Task: estimate the r2SCAN result for Sc5Mg4 (P63/mcm).
Answer: mean atoms-in-molecules (AIM) basin volume for Sc 19.7 Å3 and mean atoms-in-molecules (AIM) basin volume for Mg 23.0 Å3

Q: What does r2SCAN give for Sr2Cu2S3 (C2/m)?
A: The rigidity modulus is 24.0 GPa, the modulus of elasticity is 59.9 GPa, the Poisson ratio (ν) is 0.25, the mass density is 4.21 g/cm3, the hydrostatic bulk modulus is 30.6 GPa and the universal anisotropy index A^U is 3.0.

Q: What does r2SCAN give for Hf3ZnO (Cmcm)?
A: The mean atoms-in-molecules (AIM) charge on Hf is 1.04 e, the mean atoms-in-molecules (AIM) charge on Zn is -1.60 e and the mean atoms-in-molecules (AIM) charge on O is -1.52 e.

Q: What does r2SCAN+rVV10 give for InPS4 (C2/m)?
A: The energy above the convex hull is 13 meV/atom, the cohesive energy of the solid is 3.56 eV per atom and the mass density is 3.33 g/cm3.
Measurements on InPS4 (tetragonal, I-4) find a density of 3.16 g/cm³.

Q: What does r2SCAN give for Pt5Ge2 (C2/c)?
A: The CIE L* is 80, the a* value is 1, the b* coordinate in CIELAB colour space is 4 and the CIELAB chroma C* is 4.

Q: What does r2SCAN+rVV10 give for HgIn2Bi (Fm-3m)?
A: The density of states at the Fermi level is 0.30 per eV per atom.

Q: What does r2SCAN give for Pd7Sn3 (C2/m)?
A: The ε_1 at 633 nm is -7.1 and the imaginary part of the dielectric function at 633 nm is 19.

Task: estimate the r2SCAN+rVV10 result for Rb2CeU2Se6 (C2/m).
Answer: heat of formation -1.74 eV per atom

Q: What does r2SCAN give for MgPd2Zn (P4/mmm)?
A: The cell volume per atom is 14.7 Å^3/atom.

Q: What does r2SCAN give for LaZnSi2 (I41/amd)?
A: The orbital-resolved DOS at E_F for La 5d (eV⁻¹ per La atom) is 0.39, the orbital-resolved DOS at E_F for La 4f (eV⁻¹ per La atom) is 0.15, the orbital-resolved DOS at E_F for Zn 3d (eV⁻¹ per Zn atom) is 0.011 and the orbital-resolved DOS at E_F for Si 3p (eV⁻¹ per Si atom) is 0.22.

Task: estimate the r2SCAN result for Ag8Te2S (C2/m).
Answer: cell volume per atom 21.3 Å^3/atom

Task: estimate the r2SCAN result for Sr4NiRh2C5 (C2/m).
Answer: interband ε_2 at 0.5 eV 12, interband ε_2 at 0.75 eV 18, interband ε_2 at 1 eV 18, interband ε_2 at 1.25 eV 11, interband ε_2 at 1.5 eV 10 and interband ε_2 at 2 eV 6.5